Computed values

C16H17NO4SZn in P21 by r2SCAN+rVV10 → mean Bader basin volume (N) 12.1 Å³, mean Bader basin volume (H) 6.3 Å³, mean Bader basin volume (Zn) 10.2 Å³, mean Bader basin volume (C) 10.1 Å³, mean Bader basin volume (O) 15.4 Å³, mean Bader basin volume (S) 15.9 Å³
MgNi$_2$Bi$_4$ in Cmcm by r2SCAN+rVV10 → mean Bader basin volume (Mg) 7.1 Å³, mean Bader basin volume (Ni) 14.9 Å³, mean Bader basin volume (Bi) 32.7 Å³
HgSbI in C2/m by r2SCAN+rVV10 → mean Bader basin volume (Hg) 28.3 Å³, mean Bader basin volume (Sb) 35.0 Å³, mean Bader basin volume (I) 42.3 Å³
La$_4$Rh$_8$P$_9$ in Cmcm by DFT (r2SCAN) → mean Bader basin volume (La) 19.7 Å³, mean Bader basin volume (Rh) 16.7 Å³, mean Bader basin volume (P) 16.4 Å³
NbCrIr$_6$ in P$\bar{6}$m2 by DFT (r2SCAN) → mean Bader basin volume (Nb) 10.8 Å³, mean Bader basin volume (Cr) 9.0 Å³, mean Bader basin volume (Ir) 15.8 Å³
V$_2$MoTe$_6$ in C2/m by r2SCAN+rVV10 → mean Bader basin volume (V) 11.3 Å³, mean Bader basin volume (Mo) 16.5 Å³, mean Bader basin volume (Te) 32.0 Å³
VZn$_6$ in Fm$\bar{3}$m by DFT (r2SCAN) → mean Bader basin volume (V) 11.7 Å³, mean Bader basin volume (Zn) 16.2 Å³
CuVO$_3$ in Cm by DFT (r2SCAN) → mean Bader basin volume (Cu) 13.2 Å³, mean Bader basin volume (V) 8.1 Å³, mean Bader basin volume (O) 16.2 Å³
ordered VI$_{0.5}$Br$_{2.5}$ in P1 by r2SCAN+U+rVV10 → mean Bader basin volume (V) 10.3 Å³, mean Bader basin volume (I) 42.7 Å³, mean Bader basin volume (Br) 35.0 Å³
Tl5PaS5 in C2/m by r2SCAN+rVV10 → mean Bader basin volume (Tl) 31.9 Å³, mean Bader basin volume (Pa) 19.2 Å³, mean Bader basin volume (S) 28.0 Å³
Co$_5$Ni$_6$Pd in Cmmm by DFT (r2SCAN) → mean Bader basin volume (Co) 10.5 Å³, mean Bader basin volume (Ni) 10.9 Å³, mean Bader basin volume (Pd) 14.7 Å³
C$_{16}$H$_{10}$ClCuN$_5$O in P$\bar{1}$ by r2SCAN+rVV10 → mean Bader basin volume (Cu) 11.4 Å³, mean Bader basin volume (C) 9.8 Å³, mean Bader basin volume (O) 14.5 Å³, mean Bader basin volume (N) 14.0 Å³, mean Bader basin volume (H) 6.2 Å³, mean Bader basin volume (Cl) 30.1 Å³
Fe$_9$(PO$_4$)$_8$ in P$\bar{1}$ by r2SCAN+U → mean Bader basin volume (Fe) 9.4 Å³, mean Bader basin volume (P) 2.8 Å³, mean Bader basin volume (O) 15.6 Å³
αII-VO(PO$_4$) by r2SCAN+rVV10 → mean Bader basin volume (V) 6.6 Å³, mean Bader basin volume (P) 2.7 Å³, mean Bader basin volume (O) 13.4 Å³
Pt$_4$GaSi in P4/mmm by DFT (r2SCAN) → mean Bader basin volume (Pt) 19.5 Å³, mean Bader basin volume (Ga) 9.6 Å³, mean Bader basin volume (Si) 7.5 Å³
CaRhIrGa$_2$ in I$\bar{4}$m2 by DFT (r2SCAN) → mean Bader basin volume (Ca) 13.6 Å³, mean Bader basin volume (Rh) 20.8 Å³, mean Bader basin volume (Ir) 24.2 Å³, mean Bader basin volume (Ga) 16.1 Å³
Mg$_2$Zn$_5$Ga$_4$ in Immm by DFT (r2SCAN) → mean Bader basin volume (Mg) 8.0 Å³, mean Bader basin volume (Zn) 19.0 Å³, mean Bader basin volume (Ga) 20.6 Å³
Ti$_3$NiPt$_2$ in Cmmm by DFT (r2SCAN) → mean Bader basin volume (Ti) 10.0 Å³, mean Bader basin volume (Ni) 14.7 Å³, mean Bader basin volume (Pt) 21.7 Å³
Fe$_{12}$NiGe$_3$ in Pm$\bar{3}$m by DFT (r2SCAN) → mean Bader basin volume (Fe) 11.3 Å³, mean Bader basin volume (Ni) 11.9 Å³, mean Bader basin volume (Ge) 14.6 Å³
Li2BaGeS4 in I-42m by DFT (r2SCAN) → mean Bader basin volume (Li) 4.1 Å³, mean Bader basin volume (Ba) 26.3 Å³, mean Bader basin volume (Ge) 12.4 Å³, mean Bader basin volume (S) 33.5 Å³
PuZrN$_2$Te in P2$_1$/m by DFT (r2SCAN) → mean Bader basin volume (Pu) 18.7 Å³, mean Bader basin volume (Zr) 12.6 Å³, mean Bader basin volume (N) 13.5 Å³, mean Bader basin volume (Te) 39.5 Å³
GeSb$_2$Te$_4$ in R3m by r2SCAN+rVV10 → mean Bader basin volume (Ge) 21.5 Å³, mean Bader basin volume (Sb) 25.5 Å³, mean Bader basin volume (Te) 36.9 Å³
Na$_2$PtC$_2$ in P$\bar{3}$m1 by DFT (r2SCAN) → mean Bader basin volume (Na) 9.8 Å³, mean Bader basin volume (Pt) 34.9 Å³, mean Bader basin volume (C) 17.9 Å³
La$_4$Ni$_3$Si in Pmm2 by DFT (r2SCAN) → mean Bader basin volume (La) 24.9 Å³, mean Bader basin volume (Ni) 20.5 Å³, mean Bader basin volume (Si) 25.5 Å³
La$_7$CuBr$_{12}$ in R$\bar{3}$ by r2SCAN+rVV10 → mean Bader basin volume (La) 24.4 Å³, mean Bader basin volume (Cu) 32.0 Å³, mean Bader basin volume (Br) 39.5 Å³
SrPt(SO$_4$)$_2$ in C2/m by DFT (r2SCAN) → mean Bader basin volume (Sr) 17.1 Å³, mean Bader basin volume (Pt) 23.1 Å³, mean Bader basin volume (S) 3.5 Å³, mean Bader basin volume (O) 15.2 Å³
SnGe2As3 in C2/m by r2SCAN+rVV10 → mean Bader basin volume (Sn) 24.1 Å³, mean Bader basin volume (Ge) 20.6 Å³, mean Bader basin volume (As) 28.5 Å³
C$_{12}$H$_{14}$CuN$_4$O$_4$ in Fdd2 by r2SCAN+rVV10 → mean Bader basin volume (Cu) 12.8 Å³, mean Bader basin volume (C) 8.7 Å³, mean Bader basin volume (O) 15.9 Å³, mean Bader basin volume (N) 12.3 Å³, mean Bader basin volume (H) 6.1 Å³
MnTa2F12 in P-1 by r2SCAN+U+rVV10 → mean Bader basin volume (Mn) 9.9 Å³, mean Bader basin volume (Ta) 8.7 Å³, mean Bader basin volume (F) 14.7 Å³
Cr$_3$Co$_2$N in P4$_1$32 by DFT (r2SCAN) → mean Bader basin volume (Cr) 9.9 Å³, mean Bader basin volume (Co) 13.1 Å³, mean Bader basin volume (N) 9.1 Å³
Ba$_2$Zn$_3$Bi$_4$ in Cmce by r2SCAN+rVV10 → mean Bader basin volume (Ba) 27.4 Å³, mean Bader basin volume (Zn) 19.4 Å³, mean Bader basin volume (Bi) 36.4 Å³
BaAu$_2$GaSi in P4/nmm by DFT (r2SCAN) → mean Bader basin volume (Ba) 24.4 Å³, mean Bader basin volume (Au) 25.4 Å³, mean Bader basin volume (Ga) 17.4 Å³, mean Bader basin volume (Si) 17.0 Å³